Calculated properties

According to r2SCAN meta-GGA, the Cu_Ru + B_i defect complex in ruthenium (Ru) in P6₃/mmc (96-site supercell, 4.49 Å apart, sharing 1 host neighbour, B beside 6 Ru) (remark: not checked against measurements) has a binding energy of the complex (positive if association is favoured) of 0.052 eV.
According to PBEsol on rescaled r²SCAN geometries, the complex of two manganese atoms replacing two molybdenum atoms in molybdenum (Mo) in Im3̄m (108-site supercell, 4.48 Å apart, on lattice sites 4.46 Å apart, sharing 2 host neighbours, parallel moments) (remark: the same calculation in r2SCAN missed its lab check on indium's pairs in Cu and Ag; the functionals find different magnetic states) has a binding energy of the complex (positive if association is favoured) of -0.015 eV.
At the PBEsol on rescaled r²SCAN geometries level, the Cu-N pair (Cu on Al's site and interstitial N) in Al in Fm-3m (108-site supercell, 4.36 Å apart, sharing 1 host neighbour, N beside 4 Al) (remark: not checked against measurements; may not be converged with the k-mesh) shows a binding energy of the complex (positive if association is favoured) of -0.001 eV.